- amorphous InGaZnO4 with a low mass density of 5.53 g cm⁻³, O atom (bonded to 2 Ga and 1 Zn at 1.80 to 2.00 Å), melt-quench model no. 2, without defects: DFT (r2SCAN) (remark: such values missed their lab check; a learned potential made the glass) ¹⁷O NMR quadrupolar coupling parameter C_Q -4.08 MHz, η (EFG) 0.83